## Sc2Pt in Pnma
r2SCAN results
ρλ figure of merit along the worst transport axis: 36.0 ×10⁻¹⁶ Ω m²

## PbMgI4 in C2/m
r2SCAN+rVV10 results
electric field gradient Vzz at Pb: 3.88 ×10²¹ V/m²
EFG asymmetry parameter η at the Pb site: 0.94
electric field gradient Vzz at Mg: -0.26 ×10²¹ V/m²
EFG asymmetry parameter η at the Mg site: 0.65
magnitude of the Mg quadrupole coupling constant: 1.27 MHz
highest ν_NQR(Mg): 0.357 MHz